Computed values

We ran r2SCAN meta-GGA on ZrNb2C3 [Immm] and found that its elongation ratio of the Wulff shape is 1.01, its Wulff shape flatness is 1, its percentage of total facet area from the dominant form in the equilibrium morphology is 67 %, its mean surface energy of the equilibrium morphology is 1.60 J/m2, its ΔE_f (5 nm particle) is -0.591 eV atom⁻¹ and its sphericity Ψ of the equilibrium particle shape is 0.81. We ran a hydrogen-like model (on r2SCAN+rVV10's band mass) on O at an interstitial site in Sb2SiTe4 [R-3m] (remark: a hydrogen-like estimate) and found that its acceptor ionization energy is 0.00 eV and its energy separation between the deepest defect level and the nearest band edge is 0.00 eV. We ran r2SCAN+rVV10 on zinc-blende GaP [F-43m] and found that its surface energy of the most stable (001) termination is 1.405 J/m2. We ran r2SCAN meta-GGA on the (110) surface of Ti4MnRu3 [P4/mmm] and found that its WF is 4.5 eV. When a dilute Sn impurity in Co8Ga [I4/mmm] is calculated with r2SCAN meta-GGA, the solution enthalpy ΔH_sol of tin is 0.80 eV, the tin solution energy E_sol at saturation is 0.80 eV and the volume change per Sn solute atom is 6.5 Å^3. When Tb3Co2Ge4 [C2/m] is calculated with r2SCAN meta-GGA, the incompressibility is 98 GPa. When the (20-1) Er3Zn7Ga4 surface [C2/m] is calculated with r2SCAN meta-GGA, the surface energy γ is 1.3 J/m2. We ran r2SCAN meta-GGA on Y6TaO12 [R-3] and found that its maximum local magnetic moment is 0.16 Bohr magnetons, its volume magnetization μ_0M is 0.05 T, its unsigned degree of spin polarisation at E_F is 100 % and its min(E_non-FM) − E_FM is 15 meV per magnetic atom.